Within RPBE//r²SCAN+rVV10, the reaction La-O-H* + SiH(NMe2)3 → La-O-SiH(NMe2)2* + HNMe2 (next cycle's ligand exchange; following O-H* + LaCp3 → O-La(C5H5)2* + CpH and then O-La(C5H5)2* + H2O → O-La(C5H5)(OH)* + CpH and then O-La(C5H5)(OH)* + H2O → O-La(OH)2* + CpH; the grafted La is bonded to two O and two OH of the surface) on (101) surface of α-cristobalite SiO₂ with 4.9 Q³ silanols per nm² (periodic cell with a 1.63 nm² cross section) (remark: r2SCAN+rVV10 missed its lab check on barriers; a higher saddle may lie on the way; the reference surface relaxed to a lower form; the starting fragment isn't quite the equation's) is found to have a reaction barrier with respect to the adsorbed initial state of 0.48 eV and a ΔETS (vs. separated reactants) of 0.54 eV.